| Formula | Space group | System | Method | Defect formation enthalpy ΔHf [eV] |
|---|---|---|---|---|
| ordered Ga0.75Al0.25P0.375As0.625 | Pm | v_{P}^{0} (site 2 of 3), supercell size: 32 atoms, reference: pure elements | SevenNet-l3i5 (machine-learned potential) | 3.0 |